First-principles data

Calculations on Co2Mn3O8 (cobalt manganese oxide) in Pmn2_1, orthorhombic (transition: Curie) with r2SCAN+U fit to orders, Monte Carlo yield a Curie temperature from energy mapping of 155 K.